Calculated properties

r2SCAN+rVV10 run on densified SiO2 glass, one Kr atom, at one cell's bottleneck, in a ring of 8 Si and 8 O atoms, centred 1.84 Å from the nearest atom of the undisturbed glass, closest contact Kr to O 2.57 Å (remark: the glass is a bond-switching model) finished: length of the diffusive jump over the energy barrier = 3.1 Å, largest shift in position of a glass atom from before to after the hop = 0.6 Å, saddle-point energy of that single hop relative to its higher-energy endpoint (lower-precision settings) = 0.40 eV, energy barrier for that single jump from its lower-energy side at coarser settings = 1.53 eV
r2SCAN+rVV10 run on hydrogenated amorphous silicon carbonitride (a-SiCN:H, 21 at.% H, Si46N32C26H28 cell), one CH4 molecule, at one cell's bottleneck, in a ring of 11 Si, 5 C and 6 N atoms, centred 1.82 Å from the nearest atom of the undisturbed glass, closest contact H to H 1.73 Å (remark: the glass is a bond-switching model; for the intact gas, which may also react with the glass) finished: length of the diffusive jump over the energy barrier = 5.7 Å, largest shift in position of a glass atom from before to after the hop = 0.2 Å, saddle-point energy of that single hop relative to its higher-energy endpoint (lower-precision settings) = 0.93 eV, energy barrier for that single jump from its lower-energy side at coarser settings = 1.01 eV
r2SCAN+rVV10 run on borophosphosilicate glass (Si28B6P4O75, B:P:Si = 3:2:14), one H2 molecule, at one cell's bottleneck, in a ring of 7 Si, 1 B, 3 P and 11 O atoms, centred 2.42 Å from the nearest atom of the undisturbed glass, closest contact H to O 2.25 Å (remark: the glass is a bond-switching model) finished: length of the diffusive jump over the energy barrier = 4.0 Å, largest shift in position of a glass atom from before to after the hop = 0.3 Å, saddle-point energy of that single hop relative to its higher-energy endpoint (lower-precision settings) = 0.14 eV, energy barrier for that single jump from its lower-energy side at coarser settings = 0.24 eV
r2SCAN+rVV10 run on organosilicate glass (SiCOH) with two methyl groups to three Si (modelled as Si27C18O45H54), one Xe atom, at one cell's bottleneck, centred 1.54 Å from the nearest atom of the undisturbed glass, closest contact Xe to H 2.90 Å (remark: the glass is a bond-switching model) finished: length of the diffusive jump over the energy barrier = 5.0 Å, largest shift in position of a glass atom from before to after the hop = 1.5 Å, saddle-point energy of that single hop relative to its higher-energy endpoint (lower-precision settings) = 0.24 eV, energy barrier for that single jump from its lower-energy side at coarser settings = 0.99 eV
r2SCAN+rVV10 run on hydrogenated amorphous carbon (a-C:H) with 36% H (modelled as C96H54), one CO2 molecule, at one cell's bottleneck, centred 1.74 Å from the nearest atom of the undisturbed glass, closest contact C to H 1.78 Å (remark: the glass is a bond-switching model; for the intact gas, which may also react with the glass) finished: length of the diffusive jump over the energy barrier = 10.3 Å, largest shift in position of a glass atom from before to after the hop = 0.0 Å, saddle-point energy of that single hop relative to its higher-energy endpoint (lower-precision settings) = 2.59 eV, energy barrier for that single jump from its lower-energy side at coarser settings = 2.59 eV
r2SCAN+rVV10 run on amorphous organosilicate dielectric (SiCOH) averaging 0.33 methyl groups per silicon atom (simulated as Si30C10O55H30), one HCl molecule, at one cell's bottleneck, centred 1.48 Å from the nearest atom of the undisturbed glass, closest contact H to H 1.78 Å (remark: the glass is a bond-switching model; the top is approximate, as no saddle converged) finished: length of the diffusive jump over the energy barrier = 5.8 Å, largest shift in position of a glass atom from before to after the hop = 0.2 Å, saddle-point energy of that single hop relative to its higher-energy endpoint (lower-precision settings) = 0.40 eV, energy barrier for that single jump from its lower-energy side at coarser settings = 0.46 eV
r2SCAN+rVV10 run on vitreous ZrO2, one He atom, at one cell's bottleneck, in a ring of 4 Zr and 4 O atoms, centred 0.52 Å from the nearest atom of the undisturbed glass, closest contact He to O 2.23 Å (remark: a learned potential made the glass; bonds of the glass change) finished: length of the diffusive jump over the energy barrier = 4.2 Å, largest shift in position of a glass atom from before to after the hop = 0.2 Å, saddle-point energy of that single hop relative to its higher-energy endpoint (lower-precision settings) = 0.59 eV, energy barrier for that single jump from its lower-energy side at coarser settings = 1.59 eV
r2SCAN+rVV10 run on vitreous Nb2O5, one Ar atom, at one cell's bottleneck, in a ring of 6 Nb and 6 O atoms, centred 2.04 Å from the nearest atom of the undisturbed glass, closest contact Ar to O 2.71 Å (remark: a learned potential made the glass; bonds of the glass change) finished: length of the diffusive jump over the energy barrier = 6.9 Å, largest shift in position of a glass atom from before to after the hop = 0.6 Å, saddle-point energy of that single hop relative to its higher-energy endpoint (lower-precision settings) = 0.91 eV, energy barrier for that single jump from its lower-energy side at coarser settings = 1.01 eV